WPd4 (I4/mmm) by PBEsol+SOC (remark: doubtful) -> electronic density of states near the Fermi level (within about 0.2 eV) 1.027 states/eV per atom
rock-salt niobium carbide (Fm-3m, no. 225), [111] axis strained by +2.25%, remaining dimensions unchanged by HSE06 -> electronic density of states near the Fermi level (within about 0.2 eV) 0.293 states/eV per atom, ⟨vF⟩ 10.06 10⁵ m/s, E_strain 10.53 meV per atom, uniaxial stress (tension positive) 12.96 GPa